crystal  symmetry  case  method  computed band gap [eV]
W2Ru5Ni  Amm2, orthorhombic  +2% biaxial strain parallel to (001), zero out-of-plane strain  PBEsol  0.00